Simulation summary

Crystal	Symmetry	Theory	Remark	Energy of mixing from PbSi4O9 and PbGe4O9 in the P-6c2 structure [meV/atom]
PbSiGe3O9	P-6c2	BEEF-vdW	doubtful: it includes the strain energy of another functional's geometry	40.35
Pb2Si5Ge3O18	Pm	r2SCAN	doubtful: the cell and its end members may not have kept one structure	21.31